Calculated properties

Rh5Si3 (Pbam), (010) surface, 5.1 Å film
functional: PBEsol
surface energy: 2.26 J/m2

KAg₂VO₄ (I4̄2m, No. 121), (100) surface, 14.5 Å thick
functional: PBEsol
surface energy: 0.34 J/m2

Mn2Ge (P63/mmc), (10-10) surface, 14.2 Å film
functional: LDA
remark: doubtful: it includes the strain energy of another functional's geometry
surface energy: 2.42 J/m2

Y₃GaSe₂ (Immm, No. 71), (010) surface, 14.4 Å thick
functional: HSE06
remark: doubtful: it includes the strain energy of another functional's geometry
surface energy: 0.69 J/m2

α-titanium, (101̄1) surface, 19.8 Å thick
functional: r2SCAN
surface energy: 2.13 J/m2
expt.: Ti (P63/mmc): mean surface energy 1.7 J/m²

BaMgBiH (P4/nmm, No. 129), (101) surface, 8.4 Å thick
functional: HSE06
surface energy: 0.54 J/m2

SrHN (Cmcm, No. 63), (001) surface, 8.1 Å thick
functional: mBEEF
surface energy: 0.33 J/m2

Sc₄N₂Se₃ (C2/m, No. 12), (010) surface, 7.3 Å thick
functional: PBEsol
surface energy: 1.12 J/m2

TaRh₃ (R3̄m, No. 166), (0001) surface, 17.7 Å thick
functional: PBEsol
surface energy: 2.67 J/m2

BaCaZn₂Sn₂ (P3̄m1, No. 164), (112̄0) surface, 4.7 Å thick
functional: PET-MAD-S 1.6 (machine-learned potential)
surface energy: 0.75 J/m2

TaNi (P4/nmm, No. 129), (001) surface, 11.5 Å thick
functional: EAM (force field)
surface energy: 2.96 J/m2

La2RuPd (Fm-3m), (110) surface, 5.0 Å film
functional: HSE06
remark: doubtful: it includes the strain energy of another functional's geometry
surface energy: 0.65 J/m2

Pb6S5Te (P2/m), (110) surface, 3.7 Å film
functional: PBEsol
surface energy: 0.50 J/m2

Y₄AgIn (P4/mmm, No. 123), (110) surface, 5.0 Å thick
functional: HSE06
remark: doubtful: it includes the strain energy of another functional's geometry
surface energy: 0.93 J/m2

Ca₂MgS₃ (P3̄m1, No. 164), (112̄0) surface, 9.7 Å thick
functional: HISS
remark: doubtful: it includes the strain energy of another functional's geometry
surface energy: 0.97 J/m2

Hf₃TiP₄ (P3m1, No. 156), (112̄0) surface, 7.2 Å thick
functional: r2SCAN+SOC
remark: doubtful: it includes the strain energy of another functional's geometry
surface energy: 1.78 J/m2

MgCd₄Se₅ (I4̄, No. 82), (100) surface, 4.8 Å thick
functional: r2SCAN+D3(BJ)
remark: doubtful: it includes the strain energy of another functional's geometry
surface energy: 0.65 J/m2

Sc₂Rh₆B (Fm3̄m, No. 225), (111) surface, 4.6 Å thick
functional: r2SCAN
surface energy: 2.25 J/m2

CuGeAsS (R3m, No. 160), (112̄0) surface, 5.7 Å thick
functional: PBEsol
surface energy: 0.63 J/m2

BaSbAs (P3m1), (11-20) surface, 9.6 Å film
functional: r2SCAN+SOC
remark: doubtful: it includes the strain energy of another functional's geometry
surface energy: 0.31 J/m2

Pr2Pt2In (P4/mbm), (100) surface, 3.9 Å film
functional: PBEsol
surface energy: 1.30 J/m2

LiBaBi (P6₃/mmc, No. 194), (112̄0) surface, 9.9 Å thick
functional: mBEEF
remark: doubtful: it includes the strain energy of another functional's geometry
surface energy: 0.59 J/m2

Ga₃NPAs (Imm2, No. 44), (010) surface, 7.4 Å thick
functional: HSE06
surface energy: 0.64 J/m2

Co₂Cu₅ (Immm, No. 71), (100) surface, 4.9 Å thick
functional: r2SCAN
surface energy: 1.91 J/m2